DFT results

Crystal  Case  Method  Remark  net energy change of the relaxed slab plus any departed species at rest, relative to the pristine slab and the free projectile [eV]
amorphous SiO2 with fluorine, reconstructed  one impact of a neutral 35 eV Ar atom, incidence normal to the surface, impact site 0.1 Å from the uppermost Si atom, passing 0.89 Å from F sitting 0.8 Å above the top and 0.10 Å from Si sitting 0.4 Å below the top, target at 0 K  r²SCAN  not checked against measurements; one trajectory, not a mean; a learned potential made the glass  3.96
Br/Si(100)-(2×1) (two Br per dimer, one on each atom)  one impact of a neutral 25 eV Ne atom, incident along the surface normal, aim point 0.1 Å from the topmost Si, trajectory 0.77 Å from Br (2.1 Å above the top) and 0.10 Å from a top Si, T = 0 K  PBEsol on r2SCAN geometries  not checked against measurements; one trajectory, not a mean  2.60